Calculated properties

- (010) NiPtGeSi surface (space group Pmc2₁, No. 26), film thickness 17.7 Å: MACE-MPA-0 (machine-learned potential) surface energy 1.45 J/m2
- (112̄0) FeCo surface (space group R3̄m, No. 166), film thickness 6.2 Å: PBEsol surface energy 2.78 J/m2
- (112̄0) PdCo surface (space group R3̄m, No. 166), film thickness 5.4 Å: CHGNet 0.3.0 (machine-learned potential) surface energy 1.27 J/m2
- cubic TiS2 (space group Fd-3m), (001) surface, 9.6 Å film: PET-OMat-S+D3(BJ) (machine-learned potential) surface energy 0.69 J/m2